DFT results

## Ni2Ag4Cu3Sn3 (P3m1)
r²SCAN results
heat of formation: 0.1 eV per atom

## CaPt₂ZnGe (P4/nmm)
PET-OMat-S (machine-learned potential) results
heat of formation: -0.8 eV per atom

## K2CuAuC4 (P4/mmm)
LDA results
heat of formation: 0.5 eV per atom

## BaGaGeF (P4/nmm)
SCAN results
remark: doubtful: it includes the strain energy of another functional's geometry
heat of formation: -1.9 eV per atom

## Zn₇S₂Te₅ (R3m)
LDA results
remark: doubtful: it includes the strain energy of another functional's geometry
heat of formation: -0.3 eV per atom

## Sr4Se3 (R-3m)
optB86b-vdW results
remark: doubtful: it includes the strain energy of another functional's geometry
heat of formation: -1.8 eV per atom

## Cu₂CdSiTe₄ (Aem2)
BEEF-vdW results
heat of formation: -0.1 eV per atom

## Mn₂FeSn (P4/mmm)
PBEsol results
heat of formation: 0.1 eV per atom

## RbNaZnTe₂ (C2/c)
MACE-MPA-0 (machine-learned potential) results
heat of formation: -0.8 eV per atom

## MgBeSi₂As₄ (I4̄)
LAK results
heat of formation: -0.3 eV per atom

## BaSr₂MgSb₂O (I4mm)
r²SCAN results
heat of formation: -1.5 eV per atom

## ZnMnO2F2 (Cmmm)
MS-PBEl results
remark: doubtful: it includes the strain energy of another functional's geometry
heat of formation: -1.7 eV per atom